Simulation summary

## Rb2LiGdCl6 (space group Fm-3m)
time-dependent LDA results
main peak of electron energy loss by TDDFT: 21.7 eV